| formula | space group | system | theory | remark | result |
|---|---|---|---|---|---|
| PdNi7 | P4/mmm | Cu-for-Ni substitution (Cu_Ni) (site 2 of 4), 3.57% Cu | DFT-PBEsol | - | lattice constant a 2.518 Å; lattice constant c 13.88 Å; mean distance from the doped site to its 12 nearest neighbours 2.477 Å; change in volume per atom 0.223 % |
| SnGeSeTe | Cc | (010) surface, 8.4 Å film | HISS | doubtful: it includes the strain energy of another functional's geometry | surface energy 0.15 J/m² |
| Ca4AgAu2Bi | R-3m | - | DFT (LDA) | doubtful: it includes the strain energy of another functional's geometry | formation energy -0.70 eV per atom |
| La2Au3ZnGa4 | P-4m2 | Al-for-Ga substitution (Al_Ga) (site 1 of 3), 1 in 16 | DFT-PBEsol | - | substitution energy -0.21 eV |
| Sr3CaAg4 | P4/mmm | - | HISS | - | density of states within about 0.4 eV of the Fermi level 0.606 states/eV per atom |
| CsAcTe2 | R-3m | - | DFT-r2SCAN | - | formation energy -1.80 eV per atom |
| SrZn3(100) surface | Pmmn | 8.6 Å film | r²SCAN+SOC | - | density of states within about 0.2 eV of the Fermi level 0.535 states/eV per atom |
| AuCu6Sn5 | Pm | - | DFT-r2SCAN | - | lattice constant a 4.113 Å; lattice constant b 5.034 Å; lattice constant c 10.72 Å |
| Zr5Pb3Te | P63/mcm | neutral missing Pb atom (v_Pb), 36-atom cell, from the pure elements | r²SCAN+SOC | doubtful: it includes the strain energy of another functional's geometry | formation energy 3.50 eV |
| Sr2Mg6Zn3 | P-62m | - | DFT-r2SCAN | - | formation energy -0.07 eV per atom |
| CaV2O6 | C2/c | (010) surface, 9.8 Å film | WC | - | ionization potential 7.65 eV |
| Cs3RbRhO4 | Cm | - | DFT-PBEsol | - | onset of strong absorption (10 per μm) 1.782 eV; reflectance at 589 nm 29.30 %; refractive index at 589 nm 2.272; extinction coefficient at 589 nm 1.466; refractive index at 193 nm 1.724; extinction coefficient at 193 nm 1.021 |